{"formula": "AlCu", "case": "(010) film, about 8 Å thick (on the ordered crystal's own axes), with Ti for the outermost Al", "xc": "HSE", "work function [eV]": 4.56}
{"formula": "MnRh5Cu2", "sg": "I4/mmm", "case": "(100) surface, 5.6 Å film", "xc": "GGA-PBEsol", "work function [eV]": 4.95}
{"formula": "Y₂GeAs", "sg": "Cmcm, orthorhombic", "case": "(001) slab, 7.9 Å thick film", "xc": "r²SCAN", "work function [eV]": 3.27}
{"formula": "Au₃Zr₂Mg", "sg": "P4/mmm, tetragonal", "case": "(101) slab, 11.9 Å thick film", "xc": "r²SCAN", "work function [eV]": 3.93}
{"formula": "FeLiSi₂O₆ pyroxene", "sg": "C2/c, monoclinic", "case": "(001) slab, 9.9 Å thick film", "xc": "HLE16", "remark": "not the ground state", "work function [eV]": 7.75}
{"formula": "CdI2", "case": "Te substituting for I in a sheet, 1 in 24", "xc": "DFT-LDA", "work function [eV]": 6.07}
{"formula": "TiHfSi", "sg": "P6̄2m, hexagonal", "case": "(101̄0) slab, 12.0 Å thick film", "xc": "HSE", "work function [eV]": 3.78}
{"formula": "RhMg₂", "sg": "Cmcm, orthorhombic", "case": "(010) slab, 13.6 Å thick film", "xc": "GGA-PBEsol", "work function [eV]": 3.71}
{"formula": "Ru6Pt", "sg": "C2/m", "case": "(100) surface, 8.8 Å film", "xc": "r²SCAN", "work function [eV]": 4.65}
{"formula": "MoSi2-type Au2Al", "sg": "I4/mmm", "case": "(100) surface, 6.7 Å film", "xc": "DFT-LDA", "work function [eV]": 4.74}
{"formula": "PdPt₂Co", "sg": "P4/mmm, tetragonal", "case": "(110) slab, 7.6 Å thick film", "xc": "r²SCAN", "work function [eV]": 5.12}
{"formula": "NbPtSi", "sg": "Pnma", "case": "(001) surface, 7.4 Å film", "xc": "r²SCAN", "work function [eV]": 4.46}